DFT (PBEsol) gives Y2Zr2PbSb (Imma) a ΔHf of -0.69 eV/atom.
r2SCAN meta-GGA gives Cd3MgTe3S (Cm, no. 8) a ΔHf of -0.76 eV/atom.
PET-MAD-S 1.6 (machine-learned potential) predicts that Cu3Pd (I4/mmm, no. 139) has a ΔHf of -0.10 eV/atom.
r2SCAN meta-GGA gives PdPtCuHf (Pmmm, no. 47) a ΔHf of -0.65 eV/atom.
DFT (PBEsol) gives InAu2Ta2 (I4/mmm, no. 139) a ΔHf of -0.01 eV/atom.
GAM predicts that B7P2Bi3Sb2 (R3m, no. 160) has a ΔHf of 0.68 eV/atom.
vdW-DF3-opt1 predicts that silver aluminum ditelluride (AgAlTe2) (P4_2/m, no. 84) has a ΔHf of -0.20 eV/atom.
HSE06 hybrid DFT predicts that AlIrRuMg (F-43m, no. 216) has a ΔHf of -0.57 eV/atom.
N12 gives SnSi4GeC4 (Cm, no. 8) a ΔHf of 0.19 eV/atom.
MACE-MPA-0 (machine-learned potential) predicts that SnMgCuAgTe4 (I-4, no. 82) has a ΔHf of -0.34 eV/atom.
DFT (PBEsol) predicts that Al2Ga2In3As7 (R3m, no. 160) has a ΔHf of -0.27 eV/atom.
r²SCAN+D3(BJ)-ATM predicts that Sc3VO4Cl4 (Fmm2) has a ΔHf of -3.04 eV/atom.
DFT (PBEsol) gives SnAu2Cu2Sc (Imm2, no. 44) a ΔHf of -0.31 eV/atom.
PET-OMat-S (machine-learned potential) predicts that CuRhZn2 (P4mm, no. 99) has a ΔHf of -0.15 eV/atom.
DFT (PBEsol) gives Al2Ga2BP5 (R3m, no. 160) a ΔHf of -0.32 eV/atom.
DFT (PBEsol) gives BeNa2GeSe4 (I-4, no. 82) a ΔHf of -0.74 eV/atom.